formula  space group  case  functional  result
Cd₅S₄Se  #160  -  DFT (PBE)  lattice constant a 4.231 Å; lattice constant c 51.87 Å; density 4.765 g/cm³; mean distance to the nearest neighbour 2.578 Å; shortest distance from Se to its first shell of neighbours 2.644 Å; longest distance from Se to its first shell of neighbours 2.680 Å
KCr4F13  I-4  -  PBE+U  lattice constant a 9.213 Å; lattice constant c 5.130 Å
K₂ZnZrO₄  #216  at 6 GPa  DFT (PBE)  lattice constant a 8.710 Å; density 3.004 g/cm³; mean distance to the nearest neighbour 2.305 Å; shortest distance from O to its first shell of neighbours 1.861 Å; longest distance from O to its first shell of neighbours 1.911 Å; change in volume -7.919 %
Co8Ge5Si3  R3  -  DFT (PBE)  lattice constant a 6.442 Å; lattice constant c 15.88 Å; density 8.018 g/cm³; mean distance to the nearest neighbour 2.347 Å; shortest distance from Ge to its first shell of neighbours 2.335 Å; longest distance from Ge to its first shell of neighbours 2.851 Å